Computed values

Formula  System  Functional  Remark  Harmonic vibrational wavenumber ν̃ [cm^-1]
Q³ α-cristobalite SiO2(101) surface (4.9 SiOH nm⁻²)  band of the Si-O stretch of O bonded to Mo and Si (mixed with the Mo-O stretch of O bonded to Mo and Si; one mode per cell) at the reacting site after the step O-MoOCl3* + H2S → O-MoOCl2(SH)* + HCl (earlier: MoOCl4 binds at O-H and loses Cl as HCl), 1.6 nm² cell  DFT-PBEsol  such values missed their lab check in r2SCAN+rVV10; the product may have lower forms  957